Simulation summary

BHI2(ads) → BHI(ads) + I(ads) on the Mo(111) surface / rev-vdW-DF2 (remark: this method missed its lab check; the saddle is mainly another motion than the bond's breaking; a reactant or product has no intact minimum; further bonds break past the saddle) / activation energy from the adsorbed reactant 0.03 eV / Ea,app (from the gas-phase reactant) -1.21 eV
bond-breaking step N2H4* → NH2NH* + hydrogen adatom on ruthenium (0001) with a preadsorbed CH3 density of 5.9 nm⁻², slab cell with a surface area of 1.02 nm² / r2SCAN+rVV10//rev-vdW-DF2 (remark: the same calculation in rev-vdW-DF2 missed its lab check on clean surfaces' barriers) / activation energy from the adsorbed reactant 0.84 eV / transition-state energy relative to the separately adsorbed products 1.39 eV / ΔΔE_TS (covered − clean, each vs. gas phase) 0.43 eV
reaction Al(CH3CH(CH2)CH3)3* → Al(CH3CH(CH2)CH3)2* + CH3CH(CH2)CH3* on Al-terminated θ-CuAl2(001) precovered with 7.1 Cl per nm², slab cell with a surface area of 1.83 nm² / RPBE//rev-vdW-DF2 (remark: the surface itself rearranges; it may split as it lands; the layer rearranges into a higher form than its reference, and a lower one may exist; the reactant is unbound in this method, so this means little) / activation energy from the adsorbed reactant 2.06 eV
reaction Co(tmeda)Cl2* → Co(CH3N(CH2)CH2CH2N(CH3)CH3)Cl2* + H* on Co/Si-terminated CoSi(100) precovered with 14.1 Si per nm², 1.56 nm² cell, tmeda: tetramethylethylenediamine / RPBE//rev-vdW-DF2 (remark: the surface itself rearranges; an adsorbed state may be short-lived) / activation energy from the adsorbed reactant 1.30 eV
bond cleavage in H2O* to yield OH* and H* on Ir(111) with an acetylacetonate adlayer of 3.1 ligands nm⁻², 1.61 nm² cell, acac: acetylacetonate / r2SCAN+rVV10//rev-vdW-DF2 (remark: the same calculation in rev-vdW-DF2 missed its lab check on clean surfaces' barriers; the layer rearranges into a lower form than its reference; the layer has a lower arrangement that the search missed; the barrier may be too high, as the path starts above the reactants' lowest state; counts from the reactant's rearranged layer; the top may be too high, as its layer is in a higher form than the reactant's; the search may have missed a lower arrangement of the layer) / activation energy from the adsorbed reactant 1.07 eV
decomposition of adsorbed CCHCHCHCC to adsorbed CCHCHCHC and adsorbed atomic carbon on the Rh(100) surface / RPBE//rev-vdW-DF2 / activation energy from the adsorbed reactant 1.06 eV
the reaction NiI* → Ni* + I* on Al-terminated NiAl(100) / rev-vdW-DF2 (remark: this method missed its lab check) / activation energy from the adsorbed reactant 0.29 eV
splitting of an adsorbed C2H4 molecule into 2 CH2 adspecies on Co/Si-terminated CoSi2(110) / RPBE//rev-vdW-DF2 / activation energy from the adsorbed reactant 1.44 eV / Ea,app (from the gas-phase reactant) 0.59 eV
reaction Mo(PF3)6* → Mo(PF3)5* + PF3* on Si-terminated tetragonal MoSi2(112) precovered with 1.2 N(CH3)2 per nm², slab cell with a surface area of 1.65 nm² / r2SCAN+rVV10//rev-vdW-DF2 (remark: the same calculation in rev-vdW-DF2 missed its lab check on clean surfaces' barriers) / activation energy from the adsorbed reactant 1.48 eV / Ea,app (from the gas-phase reactant) 0.74 eV / ΔΔE_TS (covered − clean, each vs. gas phase) -0.09 eV
reaction Al(CH3CH(CH2)CH3)2(Me-amd)* → Al(CH3CH(CH2)CH3)2* + Me-amd* on Al-terminated Ni2Al3(10-11), Me-amd: N,N'-dimethylacetamidinate / r2SCAN+rVV10//rev-vdW-DF2 (remark: the same calculation in rev-vdW-DF2 missed its lab check) / activation energy from the adsorbed reactant 0.47 eV / Ea,app (from the gas-phase reactant) -2.02 eV
surface reaction SiH4* → SiH3* + H* on CsCl-type RuSi (110), Ru/Si-terminated, carrying 13.4 O per nm² beforehand, slab cell with a surface area of 0.97 nm² / rev-vdW-DF2 (remark: this method missed its lab check on clean surfaces' barriers; the surface itself rearranges; the layer rearranges into a lower form than its reference; it may split as it lands; the layer has a lower arrangement that the search missed; counts from the reactant's rearranged layer; the top may be too high, as its layer is in a higher form than the reactant's; may include a further rebuilding of the surface; DFT didn't follow the whole path; an earlier saddle may be higher) / activation energy from the adsorbed reactant 0.55 eV
CH3* + SiBr2* formation from SiBr2CH3* on the (210) plane of HfSi with a terminating Si layer (unit cell edges b < c < a) / RPBE//rev-vdW-DF2 / activation energy from the adsorbed reactant 1.36 eV